Simulation summary

Formula	Space group	Functional	Result
A15 Nb3Sn	Pm-3n	r2SCAN	interband ε2 (3 eV) 21; interband ε2 (5 eV) 8.9
Ca3Cu2Ge3	Cmcm	r2SCAN	interband ε2 (0.5 eV) 26; interband ε2 (0.75 eV) 22; interband ε2 (1 eV) 14; interband ε2 (1.25 eV) 9.2; interband ε2 (1.5 eV) 10; interband ε2 (2 eV) 19
Ir4MoTi5	P4/mmm	r2SCAN	interband ε2 (3 eV) 21; interband ε2 (5 eV) 16
PtSc2Y	Immm	r2SCAN	interband ε2 (0.5 eV) 35; interband ε2 (0.75 eV) 33; interband ε2 (1 eV) 26; interband ε2 (1.25 eV) 23; interband ε2 (1.5 eV) 18; interband ε2 (2 eV) 16
Ag3Au	Pmmm	r2SCAN	interband ε2 (0.5 eV) 55; interband ε2 (0.75 eV) 24; interband ε2 (1 eV) 9.9; interband ε2 (1.25 eV) 4.9; interband ε2 (1.5 eV) 2.8; interband ε2 (2 eV) 1.2
NiSc2Zn3	R-3m	r2SCAN	interband ε2 (0.5 eV) 55; interband ε2 (0.75 eV) 38; interband ε2 (1 eV) 25; interband ε2 (1.25 eV) 22; interband ε2 (1.5 eV) 16; interband ε2 (2 eV) 16
LaMg11Zn	C2/m	r2SCAN	interband ε2 (0.5 eV) 89; interband ε2 (0.75 eV) 70; interband ε2 (1 eV) 58; interband ε2 (1.25 eV) 57; interband ε2 (1.5 eV) 42; interband ε2 (2 eV) 19
ordered Sr0.25Ca0.75Pd2	R3m	r2SCAN	interband ε2 (0.5 eV) 28; interband ε2 (0.75 eV) 35; interband ε2 (1 eV) 37; interband ε2 (1.25 eV) 35; interband ε2 (1.5 eV) 31; interband ε2 (2 eV) 17
Co3Ir	Pm-3m	r2SCAN	interband ε2 (0.5 eV) 54; interband ε2 (0.75 eV) 31; interband ε2 (1 eV) 29; interband ε2 (1.25 eV) 37; interband ε2 (1.5 eV) 38; interband ε2 (2 eV) 28
LaNiSb	I41md	r2SCAN	interband ε2 (0.5 eV) 11; interband ε2 (0.75 eV) 20; interband ε2 (1 eV) 32; interband ε2 (1.25 eV) 21; interband ε2 (1.5 eV) 21; interband ε2 (2 eV) 13
Ag2Pd5Zn	I4/mmm	r2SCAN	interband ε2 (0.5 eV) 100; interband ε2 (0.75 eV) 52; interband ε2 (1 eV) 32; interband ε2 (1.25 eV) 28; interband ε2 (1.5 eV) 23; interband ε2 (2 eV) 16
AlGaHf	Cmmm	r2SCAN	interband ε2 (3 eV) 22; interband ε2 (5 eV) 12
Ge4Mg7Sr3	C2/m	r2SCAN	interband ε2 (3 eV) 18; interband ε2 (5 eV) 4.7
AlCuFeTi	F-43m	r2SCAN	interband ε2 (3 eV) 16; interband ε2 (5 eV) 8.5
NbNiSi	Pnma	r2SCAN	interband ε2 (3 eV) 16; interband ε2 (5 eV) 11
NiPt3	R-3m	r2SCAN	interband ε2 (0.5 eV) 101; interband ε2 (0.75 eV) 76; interband ε2 (1 eV) 61; interband ε2 (1.25 eV) 39; interband ε2 (1.5 eV) 27; interband ε2 (2 eV) 21
Ir3Ni	Cmmm	r2SCAN	interband ε2 (3 eV) 17; interband ε2 (5 eV) 6.6
BaAg5In7	Imm2	r2SCAN	interband ε2 (0.5 eV) 111; interband ε2 (0.75 eV) 81; interband ε2 (1 eV) 64; interband ε2 (1.25 eV) 52; interband ε2 (1.5 eV) 41; interband ε2 (2 eV) 22
hexagonal Laves phase GdOs2	-	r2SCAN	interband ε2 (3 eV) 19; interband ε2 (5 eV) 10
Ca2AuZn6	P-3m1	r2SCAN	interband ε2 (0.5 eV) 127; interband ε2 (0.75 eV) 66; interband ε2 (1 eV) 43; interband ε2 (1.25 eV) 35; interband ε2 (1.5 eV) 32; interband ε2 (2 eV) 15
CaGaPd4Zn2	R-3m	r2SCAN	interband ε2 (0.5 eV) 71; interband ε2 (0.75 eV) 42; interband ε2 (1 eV) 18; interband ε2 (1.25 eV) 10; interband ε2 (1.5 eV) 10; interband ε2 (2 eV) 9.4
AuSe2	P21/m	r2SCAN	interband ε2 (3 eV) 12; interband ε2 (5 eV) 7.7
ScPtSi2	Cmcm	r2SCAN	interband ε2 (0.5 eV) 42; interband ε2 (0.75 eV) 35; interband ε2 (1 eV) 30; interband ε2 (1.25 eV) 21; interband ε2 (1.5 eV) 18; interband ε2 (2 eV) 15
BaPd4Si4	I4/m	r2SCAN	interband ε2 (0.5 eV) 25; interband ε2 (0.75 eV) 18; interband ε2 (1 eV) 11; interband ε2 (1.25 eV) 11; interband ε2 (1.5 eV) 12; interband ε2 (2 eV) 19
Al2Pd8Ta	Immm	r2SCAN	interband ε2 (3 eV) 20; interband ε2 (5 eV) 6.3
Sc3Se4	Cmmm	r2SCAN	interband ε2 (3 eV) 8.2; interband ε2 (5 eV) 8.2
Al5V4	I4/mmm	r2SCAN	interband ε2 (0.5 eV) 23; interband ε2 (0.75 eV) 31; interband ε2 (1 eV) 26; interband ε2 (1.25 eV) 24; interband ε2 (1.5 eV) 27; interband ε2 (2 eV) 26
CaLaPd5Si2	P4/mmm	r2SCAN	interband ε2 (3 eV) 8.0; interband ε2 (5 eV) 7.0
Pd5Zn2In	Pbam	r2SCAN	interband ε2 (3 eV) 8.8; interband ε2 (5 eV) 5.4
Bi2Cu2InO4S2	I4/mmm	r2SCAN+rVV10	interband ε2 (0.5 eV) 9.6; interband ε2 (0.75 eV) 0.48; interband ε2 (1 eV) 0.28; interband ε2 (1.25 eV) 0.35; interband ε2 (1.5 eV) 1.7; interband ε2 (2 eV) 1.2
AsHNiSr	P4/nmm	r2SCAN	interband ε2 (0.5 eV) 4.9; interband ε2 (0.75 eV) 1.2; interband ε2 (1 eV) 0.82; interband ε2 (1.25 eV) 0.61; interband ε2 (1.5 eV) 6.7; interband ε2 (2 eV) 6.4
Ca4GaRu	C2/c	r2SCAN	interband ε2 (0.5 eV) 37; interband ε2 (0.75 eV) 36; interband ε2 (1 eV) 35; interband ε2 (1.25 eV) 30; interband ε2 (1.5 eV) 22; interband ε2 (2 eV) 15